unimolecular decomposition CoFCl₂⁻ → F + CoCl₂⁻ in vacuum / ωB97M-V//ωB97X-D3(BJ) (remark: not checked against measurements) / fragmentation energy at 0 K 4.52 eV
gas-phase dissociation ZnMe(OSiMe3)⁻ → Zn(OSiMe3)⁻ + CH3 / ωB97M-V//ωB97X-D3(BJ) (remark: not checked against measurements; the ion is at best metastable) / fragmentation energy at 0 K 1.26 eV
gas-phase dissociation tBuI⁺ → tBu + I⁺, parent molecule: tert-butyl iodide / ωB97M-V//ωB97X-D3(BJ) (remark: not checked against measurements) / fragmentation energy at 0 K 3.78 eV
dissociation of WF₃Cl₂⁻ into WF₃Cl and Cl⁻ in the gas phase / ωB97M-V//ωB97X-D3(BJ) (remark: not checked against measurements; a ground state's spin is unsure) / fragmentation energy at 0 K 2.81 eV